Simulation summary

| formula | symmetry | theory | result |
|---|---|---|---|
| CuSe2Br | P21/c | a calculation of effective masses (r2SCAN on HSE06+D3's structure, without spin-orbit coupling) | hole effective mass in the lightest direction 0.82 m_e; highest hole effective mass in any crystal direction 5.25 m_e; splitting between the top two valence bands at the VBM 0.12 eV; smallest vertical gap to the next band up among states near the conduction band edge 0.00 eV; minimum energy spacing between the highest and second-highest valence bands near the band edge 0.00 eV |
| orthorhombic sodium magnesium arsenide (NaMgAs) | Pnma, orthorhombic | a calculation of effective masses (r2SCAN on HSE06+D3's structure, without spin-orbit coupling) | hole effective mass in the lightest direction 0.34 m_e; highest hole effective mass in any crystal direction 2.68 m_e; splitting between the top two valence bands at the VBM 0.23 eV; smallest vertical gap to the next band up among states near the conduction band edge 0.48 eV; minimum energy spacing between the highest and second-highest valence bands near the band edge 0.01 eV; mean m* of the heavier charge carrier (r²SCAN) 0.73 m_e |
| rhombohedral sodium lanthanum selenide (NaLaSe<sub>2</sub>) | R-3m, rhombohedral | a calculation of effective masses (r2SCAN on HSE06's structure, without spin-orbit coupling) | hole effective mass in the lightest direction 0.94 m_e; highest hole effective mass in any crystal direction 1.91 m_e; splitting between the top two valence bands at the VBM 0.22 eV; smallest vertical gap to the next band up among states near the conduction band edge 0.97 eV; minimum energy spacing between the highest and second-highest valence bands near the band edge 0.00 eV; energy of the lowest opposite-spin conduction state above the conduction band minimum 0.00 eV |
| monoclinic lithium magnesium aluminum oxide (LiMgAlO<sub>3</sub>) | C2/m, monoclinic | a calculation of effective masses (r2SCAN on HSE06's structure, without spin-orbit coupling) | hole effective mass in the lightest direction 1.37 m_e; highest hole effective mass in any crystal direction 3.70 m_e; splitting between the top two valence bands at the VBM 0.14 eV; smallest vertical gap to the next band up among states near the conduction band edge 2.30 eV; minimum energy spacing between the highest and second-highest valence bands near the band edge 0.00 eV |
| monoclinic lanthanum mercury iodide (LaHgI<sub>5</sub>) | Cm, monoclinic | a calculation of effective masses (r2SCAN on HSE06+D3's structure, without spin-orbit coupling) | hole effective mass in the lightest direction 1.36 m_e; highest hole effective mass in any crystal direction 17.91 m_e; splitting between the top two valence bands at the VBM 0.35 eV; smallest vertical gap to the next band up among states near the conduction band edge 0.32 eV; minimum energy spacing between the highest and second-highest valence bands near the band edge 0.02 eV; energy of the lowest opposite-spin conduction state above the conduction band minimum 0.00 eV |
| orthorhombic strontium lead hafnium oxide (SrPbHf<sub>2</sub>O<sub>6</sub>) | Imm2, orthorhombic | a calculation of effective masses (r2SCAN on HSE06's structure, without spin-orbit coupling) | hole effective mass in the lightest direction 1.70 m_e; highest hole effective mass in any crystal direction 5.58 m_e; splitting between the top two valence bands at the VBM 0.93 eV; smallest vertical gap to the next band up among states near the conduction band edge 0.48 eV; minimum energy spacing between the highest and second-highest valence bands near the band edge 0.51 eV |
| LuMg2TaO6 | R3 | a calculation of effective masses (r2SCAN on HSE06's structure, without spin-orbit coupling) | hole effective mass in the lightest direction 2.97 m_e; highest hole effective mass in any crystal direction 3.27 m_e; splitting between the top two valence bands at the VBM 0.22 eV; smallest vertical gap to the next band up among states near the conduction band edge 0.01 eV; minimum energy spacing between the highest and second-highest valence bands near the band edge 0.00 eV |
| Ag2Cd5In4Se12 | P21 | r2SCAN+rVV10 | hole effective mass in the lightest direction 1.37 m_e; highest hole effective mass in any crystal direction 2.22 m_e; m*<sub>DOS</sub>,h 1.77 m_e; splitting between the top two valence bands at the VBM 0.03 eV; minimum energy spacing between the highest and second-highest valence bands near the band edge 0.01 eV; splitting between the spin-up and spin-down valence band maxima 0.00 eV |